DFT results

amorphous In-Ga-Zn oxide (In:Ga:Zn = 3:2:1), Ga atom (neighbours O at 1.86, 1.89, 1.91 and 2.04 Å; H at 1.81 Å; nearest metal In at 3.04 Å; 1.81 Å from the defect) at interstitial H (charge -1; as H on metal; nearest metals Ga at 1.8 Å, In at 2.0 Å, Zn at 2.4 Å, In at 2.5 Å and Ga at 2.8 Å) by LAK ΔSCF on r2SCAN geometries (remark: not checked against measurements; a learned potential made the glass; usually not the lowest form at this charge; includes a lasting rearrangement of the glass; without the cell's charged background, about 0.2 eV higher per unit of positive charge) => EB(Ga 2p) − ⟨EB(Ga 2p, defect-free film)⟩ -0.17 eV
a-InGaZnO4 model prepared by cooling at 3 K/ps, Ga atom (with a share of the trapped electrons; neighbours O at 1.85, 1.88 and 1.96 Å; nearest metal In at 2.64 Å; 2.63 Å from the defect) at interstitial H (charge -1; as a hydroxyl; nearest metals Ga at 2.4 Å, Zn at 2.6 Å, Ga at 2.6 Å, In at 2.7 Å and In at 2.9 Å) by LAK ΔSCF on r2SCAN geometries (remark: not checked against measurements; a learned potential made the glass; metals trap two of the electrons, and in HSE06 such forms are almost never as stable as charge +1; includes a lasting rearrangement of the glass; without the cell's charged background, about 0.2 eV higher per unit of positive charge) => EB(Ga 2p) − ⟨EB(Ga 2p, defect-free film)⟩ -0.47 eV
amorphous gallium-zinc oxide (1:1 Ga:Zn), Ga atom (neighbours O at 1.83, 1.86 and 1.89 Å; H at 1.58 Å; nearest metal Zn at 2.98 Å; 1.58 Å from the defect) at an O vacancy holding one H (charge -1; as H on metal; the missing O was bonded to 2 Ga and 1 Zn; nearest metals Ga at 1.9 Å, Zn at 1.9 Å, Ga at 2.4 Å, Zn at 3.2 Å and Ga at 3.3 Å) by LAK ΔSCF on r2SCAN geometries (remark: not checked against measurements; a learned potential made the glass; metals trap two of the electrons, and in HSE06 such forms are almost never as stable as charge +1; without the cell's charged background, about 0.2 eV higher per unit of positive charge) => EB(Ga 2p) − ⟨EB(Ga 2p, defect-free film)⟩ -0.24 eV
amorphous Ga-Zn oxide (Ga:Zn = 5:1), Ga atom (with a share of the trapped electrons; neighbours O at 1.87, 1.90 and 1.92 Å; nearest metal Ga at 2.47 Å; 3.35 Å from the defect) at interstitial H (charge -1; as a hydroxyl; nearest metals Ga at 2.4 Å, Ga at 2.4 Å, Zn at 2.9 Å, Ga at 2.9 Å and Ga at 3.3 Å) by HSE06 ΔSCF on r2SCAN geometries (remark: not checked against measurements; a learned potential made the glass; metals trap two of the electrons, and in HSE06 such forms are almost never as stable as charge +1; without the cell's charged background, about 0.2 eV higher per unit of positive charge) => EB(Ga 2p) − ⟨EB(Ga 2p, defect-free film)⟩ -0.53 eV
amorphous In-Ga oxide (In:Ga = 1:5), Ga atom (with a share of the trapped electrons; neighbours O at 1.91, 1.94, 2.05 and 2.14 Å; nearest metal In at 2.64 Å; 1.76 Å from the defect) at an O vacancy (charge 0; the missing O was bonded to 1 In and 2 Ga; nearest metals In at 1.5 Å, Ga at 1.8 Å, Ga at 2.5 Å, Ga at 3.4 Å and Ga at 3.7 Å) by HSE06 ΔSCF on r2SCAN geometries (remark: not checked against measurements; a learned potential made the glass) => EB(Ga 2p) − ⟨EB(Ga 2p, defect-free film)⟩ -0.30 eV
amorphous indium-gallium oxide (1:1 In:Ga), Ga atom (with a share of the trapped electrons; neighbours O at 1.90, 1.90, 2.02 and 2.18 Å; nearest metal In at 2.65 Å; 1.71 Å from the defect) at an O vacancy holding one H (charge -1; as H on metal; the missing O was bonded to 1 In and 2 Ga; nearest metals In at 1.5 Å, Ga at 1.7 Å, Ga at 2.7 Å, Ga at 3.5 Å and In at 3.7 Å) by HSE06 ΔSCF on r2SCAN geometries (remark: not checked against measurements; a learned potential made the glass; metals trap two of the electrons, and in HSE06 such forms are almost never as stable as charge +1; without the cell's charged background, about 0.2 eV higher per unit of positive charge) => EB(Ga 2p) − ⟨EB(Ga 2p, defect-free film)⟩ -0.35 eV
amorphous In-Ga-Zn oxide (In:Ga:Zn = 2:1:3), Ga atom (with a share of the trapped electrons; neighbours O at 1.83, 1.89 and 1.95 Å; nearest metal In at 2.63 Å; 2.14 Å from the defect) at an O vacancy holding one H (charge -1; as H on metal; the missing O was bonded to 2 In, 1 Ga and 1 Zn; nearest metals In at 2.1 Å, Zn at 2.1 Å, Ga at 2.1 Å, In at 2.2 Å and Zn at 3.3 Å) by LAK ΔSCF on r2SCAN geometries (remark: not checked against measurements; a learned potential made the glass; metals trap two of the electrons, and in HSE06 such forms are almost never as stable as charge +1; includes a lasting rearrangement of the glass; without the cell's charged background, about 0.2 eV higher per unit of positive charge) => EB(Ga 2p) − ⟨EB(Ga 2p, defect-free film)⟩ -0.29 eV
amorphous In-Ga-Zn oxide (In:Ga:Zn = 1:1:2), Ga atom (neighbours O at 1.82, 1.82, 1.83 and 1.90 Å; nearest metal In at 2.90 Å), defect-free, quenched sample 4 by LAK ΔSCF on r2SCAN geometries (remark: not checked against measurements; a learned potential made the glass) => EB(Ga 2p) − ⟨EB(Ga 2p, defect-free film)⟩ -0.36 eV
amorphous indium-gallium oxide (3:1 In:Ga), Ga atom (with a share of the trapped electrons; neighbours O at 1.85, 1.89 and 1.90 Å; nearest metal In at 2.50 Å; 2.46 Å from the defect) at interstitial H (charge -1; as a hydroxyl; nearest metals Ga at 2.5 Å, Ga at 2.5 Å, In at 2.5 Å, In at 2.6 Å and In at 2.7 Å) by LAK ΔSCF on r2SCAN geometries (remark: not checked against measurements; a learned potential made the glass; metals trap two of the electrons, and in HSE06 such forms are almost never as stable as charge +1; without the cell's charged background, about 0.2 eV higher per unit of positive charge) => EB(Ga 2p) − ⟨EB(Ga 2p, defect-free film)⟩ -0.20 eV
amorphous InGaZnO_x (In/Ga/Zn molar ratio 2/1/2), Ga atom (with a share of the trapped electrons; neighbours O at 1.87, 1.87 and 1.97 Å; nearest metal Zn at 2.55 Å; 1.53 Å from the defect) at an O vacancy (charge 0; the missing O was bonded to 1 In, 1 Ga and 1 Zn; nearest metals Ga at 1.5 Å, Zn at 1.6 Å, In at 2.2 Å, Zn at 3.3 Å and Zn at 3.4 Å) by r2SCAN ΔSCF (remark: not checked against measurements; a learned potential made the glass) => EB(Ga 2p) − ⟨EB(Ga 2p, defect-free film)⟩ -0.38 eV
Ge, gallium-arsenic pair (GaGe–AsGe), at the measured lattice, charge 0, atom: Ga with 3 Ge at 2.42 Å and 1 As at 2.50 Å, part of the defect by r2SCAN ΔSCF (remark: such values missed their lab check, which had only other elements; one k-point can split like atoms by about 0.3 eV) => Ga 2p XPS chemical shift vs. Ga on the Ge site (q = -1) 0.53 eV, initial-state Ga 2p binding-energy shift with respect to the Ga_Ge defect with charge -1 0.47 eV, final-state component of the Ga 2p CLS (vs. Ga_Ge with q = -1) 0.06 eV
amorphous InGaZnO_x (In/Ga/Zn molar ratio 4/2/3), nearest metal to an H on metal at an O vacancy holding one H (charge +1) by LAK ΔSCF on r2SCAN geometries (remark: not checked against measurements; a learned potential made the glass; without the cell's charged background, about 0.2 eV higher per unit of positive charge; some sites include a lasting rearrangement of the glass) => avg. ΔBE(Ga 2p) (7 Ga sites, vs. mean Ga BE of the defect-free film) 0.31 eV, Ga 2p CLS (min. of 7 Ga sites, site BE minus average Ga BE in the defect-free film) 0.18 eV, highest Ga 2p core-level shift among 7 Ga sites, relative to the mean Ga 2p binding energy of the defect-free film 0.55 eV, avg. ΔBE(Zn 2p) (4 Zn sites, vs. mean Zn BE of the defect-free film) 0.39 eV, Zn 2p CLS (min. of 4 Zn sites, site BE minus average Zn BE in the defect-free film) 0.28 eV, highest Zn 2p core-level shift among 4 Zn sites, relative to the mean Zn 2p binding energy of the defect-free film 0.51 eV